{"formula": "Sc2CoSn6", "sg": "Cmmm, #65", "xc": "r2SCAN", "total magnetic moment per atom [Bohr magnetons per atom]": 0.0}
{"formula": "Bi2Sb2Te3", "sg": "R-3m, #166", "xc": "PBE", "total magnetic moment per atom [Bohr magnetons per atom]": 0.0}
{"formula": "Na4SrSI4", "sg": "P42/m, #84", "xc": "r2SCAN", "total magnetic moment per atom [Bohr magnetons per atom]": 0.0}
{"formula": "SbAsTe2Se", "sg": "R3m, #160", "xc": "r²SCAN+D4", "total magnetic moment per atom [Bohr magnetons per atom]": 0.0}
{"formula": "CsCdBr3", "sg": "P63/mmc, #194", "xc": "PBE", "total magnetic moment per atom [Bohr magnetons per atom]": 0.0}
{"formula": "TlTmTe2", "sg": "R-3m, #166", "xc": "PBE", "remark": "4f moments left out", "total magnetic moment per atom [Bohr magnetons per atom]": 0.0}
{"formula": "CsPd2AuSe4", "sg": "C2/m, #12", "xc": "HSEsol", "total magnetic moment per atom [Bohr magnetons per atom]": 0.0}
{"formula": "ordered ZrBr0.5Cl0.5", "sg": "P3m1, #156", "xc": "rev-vdW-DF2", "total magnetic moment per atom [Bohr magnetons per atom]": 0.0}
{"formula": "Cr2MnB4", "sg": "Immm, #71", "xc": "PBEsol", "total magnetic moment per atom [Bohr magnetons per atom]": 0.2}
{"formula": "ScW2Re3B4", "sg": "Pmmm, #47", "xc": "r2SCAN", "total magnetic moment per atom [Bohr magnetons per atom]": 0.0}
{"formula": "CsAuBiAs", "sg": "Cmc21, #36", "xc": "r²SCAN+rVV10", "total magnetic moment per atom [Bohr magnetons per atom]": 0.0}
{"formula": "Dy2AlGe2", "sg": "P4/mbm, #127", "xc": "r2SCAN", "remark": "4f moments left out", "total magnetic moment per atom [Bohr magnetons per atom]": 0.0}
{"formula": "RbCd2Bi2", "sg": "Pnma, #62", "xc": "LDA", "total magnetic moment per atom [Bohr magnetons per atom]": 0.0}
{"formula": "ThSb2", "sg": "P4/nmm, #129", "xc": "PBE", "total magnetic moment per atom [Bohr magnetons per atom]": 0.0}
{"formula": "AlTaO4", "sg": "I41md", "xc": "r2SCAN", "total magnetic moment per atom [Bohr magnetons per atom]": 0.0}
{"formula": "Th5Si3N", "sg": "P63/mcm, #193", "xc": "r2SCAN", "total magnetic moment per atom [Bohr magnetons per atom]": 0.0}